Compound, System, Theory, Remark, "lg(r_net / s⁻¹) per site, competing pathways excluded, T = 150 °C", "lg(r_net / s⁻¹) per site, competing pathways excluded, T = 250 °C", "lg(r_net / s⁻¹) per site, competing pathways excluded, T = 350 °C"
a-HfO2 with a surface OH coverage of 6.7 per nm², "reaction O-H* + HfCl4 → O-HfCl3* + HCl at a full inhibitor layer of aniline (bound by aniline + OH* → C6H6N* + H2O; 4.2 per nm²), less one molecule per cell,, A = 1.19 nm², P = 10 Pa", transition-state theory on rev-vdW-DF2//r²SCAN+rVV10, "not checked against measurements; from a constrained structure, not a true saddle; one patch of a glass that a learned potential made; the top may be a constrained point on the way into the layer; with estimated vibrations", 1.5, 1.0, 0.7